First-principles data

When the band of the antisymmetric C-H stretch of CH3 bonded to N (the higher in wavenumber of 2 such; 10 modes per cell) at the reacting site after the step Al-O-H* + Hf(NMe2)4 → Al-O-Hf(NMe2)3* + HNMe2 (earlier: AlMe3 monomer binds at O-H and loses Me as CH4, then H2O replaces the grafted group's Me with OH, releasing CH4 (twice)) on α-cristobalite SiO2(101) slab bearing 4.9 single silanols (≡Si-OH) per square nanometer of surface (1.6 nm² cell) is calculated with r²SCAN+rVV10 (remark: such values missed their lab check in r2SCAN+rVV10; the product may have lower forms), the lower end of the band's harmonic frequency range is 2998 cm^-1 and the harmonic wavenumber of the highest mode in the band is 3096 cm^-1. When the band of the antisymmetric C-H stretch of CH3 bonded to C (2 modes per cell) at the reacting site after the step Ru(EtCp)2 → C14H17Ru* + H* (Ru(EtCp)2 dissociates at a C-H bond of an ethyl's CH3) on bare (111)-oriented Ir (1.0 nm² cell) is calculated with r²SCAN+rVV10 (remark: such values missed their lab check in r2SCAN+rVV10; the product may have lower forms), the lower end of the band's harmonic frequency range is 3067 cm^-1 and the harmonic wavenumber of the highest mode in the band is 3082 cm^-1.